formula & case & functional & remark & average ICOHP per intact back bond to Ge or Si prior to modification, for surface Si subsequently coordinated by 1 added H [eV] & ICOHP averaged over the intact back bonds from surface Si carrying 1 added H to its Ge and Si neighbors, after modification [eV] \\
\hline
Si$_{0.5}$Ge$_{0.5}$(100)-(2×1) with one H per dimer atom, after adsorption of 4.9 HCl per nm² & 1.23 nm² surface cell & r2SCAN+rVV10 & a rebuilt layer, which a real surface needn't reach; from a provisional projection; one random arrangement of the alloy & -5.40 & -5.56 \\